compound  symmetry  case  theory  result
HfGeO4  P4/mmm, no. 123  -  PET-OMat-S (machine-learned potential)  min. optical phonon freq. at Γ (imag. as negative) -376.5 cm-1
SnSe2  -  2D slab, +0.5% biaxial strain in its plane  DFT (PBE)  min. optical phonon freq. at Γ (imag. as negative) 103.7 cm-1
AlGa3P4  P-43m  -  GFN1-xTB (tight binding)  min. optical phonon freq. at Γ (imag. as negative) 90.58 cm-1
CdBe3Te4  Cm, no. 8  -  DFT (PBEsol)  min. optical phonon freq. at Γ (imag. as negative) 36.21 cm-1; mean high-frequency relative permittivity 7.846; static refractive index n(0) averaged over directions 2.801
LiCl  P63mc, no. 186  -  DFT (PBEsol)  min. optical phonon freq. at Γ (imag. as negative) 72.38 cm-1
CaMgSi  Pnma, no. 62  +0.8% uniaxial strain along [001]  PET-OMat-S+D3(BJ) (machine-learned potential)  min. optical phonon freq. at Γ (imag. as negative) 121.5 cm-1
ZrTe2  -  2D slab  DFT (PBE)  min. optical phonon freq. at Γ (imag. as negative) 95.59 cm-1
SnSi5  P3m1, no. 156  +1% biaxial strain in the (0001) plane, other dimensions held  PET-MAD-S 1.6 (machine-learned potential)  min. optical phonon freq. at Γ (imag. as negative) 70.07 cm-1